Within AM05, MgTiCu4 [F-43m, #216] is found to have a density of states N(E) averaged over approximately EF ± 0.4 eV of 0.695 states/eV per atom. MgAgCu2(100) [I-4m2, #119] (9.6 Å thick layer) was studied in r²SCAN, where its avg. NN distance rNN equals 2.653 Å, its film thickness (nucleus to nucleus) equals 8.021 Å and its separation of the closest pair of atoms equals 2.579 Å. TiTaPtAl3 [Amm2] was studied in PET-OMAD-S (machine-learned potential), where its volume equals 15.4 Å³/atom. Within WC, Sn_{Si} (site 1 of 3) in Mg9Si5 [P6_3/m, #176] (site fraction 1/10) is found to have a density of states N(E) averaged over approximately EF ± 0.4 eV of 0.137 states/eV per atom. ordered BaSi0.25Ge1.75 [R3, #146] was studied in r²SCAN, where its enthalpy of formation equals -0.56 eV per atom. Within SOGGA11, ordered Zr0.5Ti0.5Zn2 [F-43m, #216] is found to have a density of states N(E) averaged over approximately EF ± 0.4 eV of 0.790 states/eV per atom, a spin polarization around the Fermi energy of -15.86 % and a highest spin magnetic moment among all atomic sites of 0.920 μ_B. Within rMS-RPBEl, Ni5Cu(101) [P4/mmm, #123] (4.8 Å thick layer) is found to have a density of states N(E) averaged over approximately EF ± 0.2 eV of 0.766 states/eV per atom, a spin polarization around the Fermi energy of -52.97 % and a highest spin magnetic moment among all atomic sites of 0.868 μ_B. A (110)-oriented film of V2MoMn (about 8 Å thick, with iron in place of the outermost manganese) was studied in optB86b-vdW, where its net magnetization equals 0.08 μ_B/atom. Within LDA, ordered CuInSi0.5Ge0.5Se4 [C2, #5] is found to have a conduction-band effective mass of 0.12 m0. Within r²SCAN, CaNb3O6 [Immm, #71] is found to have a density of states N(E) averaged over approximately EF ± 0.4 eV of 0.332 states/eV per atom. Within LDA, Ti3Ta2Ru4Co(110) [P4mm, #99] (6.4 Å thick layer) (remark: doubtful: it includes the strain energy of another functional's geometry) is found to have a γ_surf of 2.81 J m-2. Within r²SCAN, Nb5CoRu5Pt [Imm2, #44] (remark: doubtful: a missing or small moment may come from starting with too little spin, or none) is found to have an enthalpy of formation of -0.27 eV per atom.